Within DFT-PBEsol, tetragonal barium antimonide Ba2Sb (I4/mmm) (-0.5% [110] uniaxial strain) is found to have a volume of 41 Å³ per atom. kesterite copper zinc germanium sulfide (+1.5% (110) biaxial strain) was studied in rev-vdW-DF2, where its volume equals 19 Å³ per atom. Within PET-MAD-S 1.6 (machine-learned potential), trigonal rubidium potassium chloride Rb2KCl3 (P-3m1) is found to have a lowest optical phonon at the zone centre (negative if imaginary) of 58.61 cm⁻¹. trigonal Tl2Ga2S3Te (P3m1) (at 1.5 GPa) was studied in MACE-MPA-0+D3(BJ) (machine-learned potential), where its volume equals 26 Å³ per atom.